Formula	Space group	System	Method	Remark	Result
4H-SiC	P63mc	Mg on Si's site next to interstitial H, 4H polytype, charge +1, spin 1, on the quasi-cubic site of Si, about Cs symmetry, nucleus: Si with 4 C at 1.85 to 1.88 Å, 1.85 Å from the atom with the most spin, mean of 2 alike	HSE06	the isotropic part lacks core polarization	smallest-magnitude principal value of the ²⁹Si hyperfine tensor 13.2 MHz; ²⁹Si principal hyperfine coupling constant (intermediate in magnitude) 13.3 MHz; largest-magnitude principal component of A(²⁹Si) 13.9 MHz
the aqueous equilibrium [WO2F2(OH)(H2O)]⁻ + HF ⇌ [WO2F3(H2O)]⁻ + H2O	-	-	r2SCAN-D4/SMD//B3LYP-D4 with 12 explicit outer waters	not checked against measurements, and ωB97M-V/SMD's mean absolute error on binding constants is 1.8 log units	decadic logarithm of K$_{eq}$ at 25 °C 1.0
wurtzite AlN co-doped with Zn (25% of cation sites) and Ta (12.5% of cation sites)	-	fully relaxed, single Al$_{30}$Zn$_{12}$Ta$_{6}$N$_{48}$ SQS	r2SCAN+rVV10	-	stiffened longitudinal acoustic velocity along c 7.74 km s⁻¹
gaseous PtMe3(OH)	-	name: hydroxotrimethylplatinum	ωB97X-D3(BJ)	-	Pt partial atomic charge (Hirshfeld) 0.53 e; lowest net Hirshfeld charge of an individual CH₃ ligand -0.10 e; max. Hirshfeld charge on one Me ligand -0.01 e; Hirshfeld partial charge of the OH fragment -0.32 e
amorphous SiO2 with 4.1 OH per nm²	-	N atom (in C4H12N, which has no bond to the surface; bonded to 2 H and 2 C; donating 2 H bonds to O) of reacted HNEt2 (turned into C4H12N (with H from the slab, with no bond to the surface)), coverage 0.69 per nm²	HSE06 ΔSCF on r2SCAN+rVV10 geometries	its lab check passed, but had no case like this; one small patch, and a learned potential made the glass; the surface is metastable, as it has a lower form; other products may be lower	N 1s core-level binding energy (CLBE, from the surface's pre-adsorption vacuum level, aligned to one measured peak) 407.27 eV
an isolated pair of neutral P and Pd atoms	-	lowest electronic state found, spin-unrestricted	scalar-relativistic r2SCAN	-	number of excess majority-spin electrons at a distance of 1.2 Å 3; number of excess majority-spin electrons at a distance of 1.3 Å 3; number of excess majority-spin electrons at a distance of 1.4 Å 3; number of excess majority-spin electrons at a distance of 1.5 Å 3; number of excess majority-spin electrons at a distance of 1.6 Å 3; number of excess majority-spin electrons at a distance of 1.8 Å 3
In-Ga-Zn oxide (amorphous, 3:1:2 metal atomic ratio)	-	O atom (bonded to 3 In and 1 Zn at 2.00 to 2.27 Å), pristine, quenched model 1	r2SCAN	such values missed their lab check; a learned potential made the glass	C_Q(¹⁷O) -1.73 MHz; electric field gradient asymmetry parameter 0.59
gas-phase ion-pair formation e⁻ + SnMeCl2 → SnCl2⁻ + CH3⁺ + e⁻	-	-	ωB97M-V//ωB97X-D3(BJ)	not checked against measurements	thermodynamic energy threshold E$_{thr}$ at 0 K 9.11 eV
vacuum-separated ZrO$_{2}$ (111) slab containing 8 cation planes and constructed from the non-centrosymmetric orthorhombic structure (space group Pca2_1)	-	polar axis ∥ c, surface O-to-F exchange (2 F per O) at a coverage of 4 exchanged O per 46 Å² on each face	one-shot HSE06 on r2SCAN+rVV10 orbitals and geometries	not checked against measurements; the k-mesh can miss a band edge	electron affinity from the bulk CBM at the positive polar surface 2.99 eV; depth of the bulk conduction band minimum below the vacuum level of the negative polar face 4.89 eV
the aqueous equilibrium [NbO(OH)3(H2O)2] + C6H8O7 ⇌ [Nb(C6H6O7)(OH)3] + 3 H2O	-	ligand, in any protonation state: citrate	PBE0-D3(BJ)/SMD//B3LYP-D4 with no outer waters	not checked against measurements, and ωB97M-V/SMD's mean absolute error on binding constants is 8.1 log units	decadic logarithm of K$_{eq}$ at 25 °C 10.3
CH$_{2}$C(C)O* → CHC(C)O* + H* on Mo(111)	-	-	r2SCAN+rVV10//rev-vdW-DF2	the same calculation in rev-vdW-DF2 missed its lab check	E$_{TS}$ − E$_{IS}$, with the adsorbed reactant as initial state 0.91 eV
reaction Ru(CH2CHCHCH2)(PhEt)* → Ru(PhEt)* + CH2CHCHCH2* on Ru(0001) precovered with 10.1 H per nm²	-	1.59 nm² cell, PhEt: ethylbenzene	rev-vdW-DF2	this method missed its lab check on clean surfaces' barriers; the barrier may be far too high, as the path may not begin at the reactant's lowest pose; the search may have missed a lower arrangement of the layer; the saddle is mainly another motion than the bond's breaking	E$_{TS}$ − E$_{IS}$, with the adsorbed reactant as initial state 1.73 eV; transition-state energy relative to the gas-phase reactant -1.11 eV; transition-state destabilization relative to the clean surface, both energies referenced to the gas (positive = less stable) 1.77 eV
pristine Cu(111)	-	Si atom (bonded to O and 3 C) of intact adsorbed SiMe3(OMe), coverage = 1.14/nm2	PBEsol ΔSCF on r2SCAN+rVV10 geometries	its lab check passed, but had no case like this; the hole is probably overscreened in this small cell	BE(Si 2p3/2) relative to the Fermi edge with single-line experimental calibration 101.07 eV
near-interfacial H_i defect in an a-HfO$_{2}$/a-InGaZnO$_{4}$ stack	-	0.3 Å into the amorphous HfO$_{2}$ from interface 1, bonded to 1 O in charge +1 and to 1 In + 1 Zn in charge -1, E$_{F}$ at the VBM of amorphous InGaZnO$_{4}$, vs. H$_{2}$ molecules	r2SCAN	one site in one model; not checked against measurements	E^f (q = +1) -2.43 eV; E^f (q = 0) 2.67 eV
one Sb adatom on pristine θ-TaN(0001) with Ta termination	-	-	transition-state theory on rev-vdW-DF2	the same calculation in r2SCAN+rVV10 missed its lab check on barriers	rate constant k$_{hop}$(25 °C) per path, easiest direction 3800 s⁻¹; rate constant k$_{hop}$(100 °C) per path, easiest direction 220000 s⁻¹; rate constant k$_{hop}$(250 °C) per path, easiest direction 2.2e+07 s⁻¹; rate constant k$_{hop}$(400 °C) per path, easiest direction 2.9e+08 s⁻¹
AlIn$_{3}$As$_{4}$	P$\bar{4}$3m	Al-site Ni (Ni$_\text{Al}$), alloy with an ordered atomic arrangement	r2SCAN+rVV10 with HSE06 band edges	this method missed its lab check	highest stable defect charge state 0.00 e; lowest stable charge state -1 e